Calculated properties

Crystal & Symmetry & Method & Result \\
\hline
SrIr₂ & P6₃/mmc & r2SCAN & worst-axis resistivity scaling figure of merit ρ_0 × λ 13.1 ×10⁻¹⁶ Ω m² \\
Ti₃NiBi & P2₁/m & r2SCAN & worst-axis resistivity scaling figure of merit ρ_0 × λ 67.3 ×10⁻¹⁶ Ω m² \\
Er₂Pt & Pnma & r2SCAN & worst-axis resistivity scaling figure of merit ρ_0 × λ 37.2 ×10⁻¹⁶ Ω m² \\
Sr2Ir2Si & C2/c & r2SCAN & worst-axis resistivity scaling figure of merit ρ_0 × λ 90.3 ×10⁻¹⁶ Ω m² \\
Ti₃ZnC₂ MAX phase & - & r2SCAN & worst-axis resistivity scaling figure of merit ρ_0 × λ 55.9 ×10⁻¹⁶ Ω m² \\
MgHf₂ZrN₄ & Imma & r2SCAN & worst-axis resistivity scaling figure of merit ρ_0 × λ 14.0 ×10⁻¹⁶ Ω m² \\
ordered Sr₂.₅Ca₂.₅Mg & C2/m & r2SCAN & worst-axis resistivity scaling figure of merit ρ_0 × λ 28.5 ×10⁻¹⁶ Ω m² \\
Sc₂Rh₂In & Immm & r2SCAN & worst-axis resistivity scaling figure of merit ρ_0 × λ 21.7 ×10⁻¹⁶ Ω m² \\
Ta₃MoZn₈ & P3m1 & r2SCAN & worst-axis resistivity scaling figure of merit ρ_0 × λ 26.1 ×10⁻¹⁶ Ω m² \\
SmPtSn & P6̄2m & r2SCAN & worst-axis resistivity scaling figure of merit ρ_0 × λ 51.9 ×10⁻¹⁶ Ω m² \\
Ba₂PdPtIn₄ & Amm2 & r2SCAN & worst-axis resistivity scaling figure of merit ρ_0 × λ 23.2 ×10⁻¹⁶ Ω m² \\
Ca₃AuZn₃ & C2/m & r2SCAN & worst-axis resistivity scaling figure of merit ρ_0 × λ 33.6 ×10⁻¹⁶ Ω m² \\
Ca₂Ga₃Ge & Cm & r2SCAN & worst-axis resistivity scaling figure of merit ρ_0 × λ 27.5 ×10⁻¹⁶ Ω m² \\
La₄Sb₂PN₂ & C2/m & r2SCAN+rVV10 & worst-axis resistivity scaling figure of merit ρ_0 × λ 176 ×10⁻¹⁶ Ω m² \\
Sr₂CoO₄ & I4/mmm & r2SCAN+U & worst-axis resistivity scaling figure of merit ρ_0 × λ 507 ×10⁻¹⁶ Ω m²; spin polarization of the current 100 % \\
Co₄Ni₄Rh & I4/mmm & r2SCAN & worst-axis resistivity scaling figure of merit ρ_0 × λ 7.93 ×10⁻¹⁶ Ω m²; spin polarization of the current 60 % \\
La₄GeSb₂ & I4̄2d & r2SCAN+rVV10 & worst-axis resistivity scaling figure of merit ρ_0 × λ 46.5 ×10⁻¹⁶ Ω m²; spin polarization of the current 22 % \\
MgPt3 & I4/mmm & r2SCAN & worst-axis resistivity scaling figure of merit ρ_0 × λ 28.9 ×10⁻¹⁶ Ω m² \\
NiCoTe₄ & P2/m & r2SCAN+rVV10 & worst-axis resistivity scaling figure of merit ρ_0 × λ 36.6 ×10⁻¹⁶ Ω m² \\
MgZr₃Rh₂ & P4mm & r2SCAN & worst-axis resistivity scaling figure of merit ρ_0 × λ 36.2 ×10⁻¹⁶ Ω m²; spin polarization of the current -3 % \\
ScPt2 & I41/amd & r2SCAN & worst-axis resistivity scaling figure of merit ρ_0 × λ 38.1 ×10⁻¹⁶ Ω m² \\
Mg₂Au₄Ga & C2/m & r2SCAN & worst-axis resistivity scaling figure of merit ρ_0 × λ 17.1 ×10⁻¹⁶ Ω m² \\
Sc3Cu2Cd & P4/mmm & r2SCAN & worst-axis resistivity scaling figure of merit ρ_0 × λ 11.4 ×10⁻¹⁶ Ω m² \\
YZr₂Cu & P4mm & r2SCAN & worst-axis resistivity scaling figure of merit ρ_0 × λ 40.8 ×10⁻¹⁶ Ω m² \\